First-principles data

amorphous InGaZnO4 of low density (5.24 g/cm³), O atom (neighbours Ga at 1.82 Å (which has 5 O), Ga at 1.92 Å (4 O), Zn at 1.97 Å (4 O); 2.48 Å from the defect) at interstitial H (charge -1; as H on metal; nearest metals Ga at 1.6 Å, In at 2.0 Å, Ga at 2.9 Å, Ga at 3.1 Å and Ga at 3.1 Å) / r2SCAN meta-GGA (remark: not checked against measurements; a learned potential made the glass; usually not the lowest form at this charge; without the cell's charged background, about 0.2 eV higher per unit of positive charge; with the core hole its sign may differ) / O 1s binding energy shift without final-state effects, relative to the O average in the defect-free film -0.29 eV / initial-state O 1s core-level shift (CLS) from the same atom's binding energy in the pristine structure -0.53 eV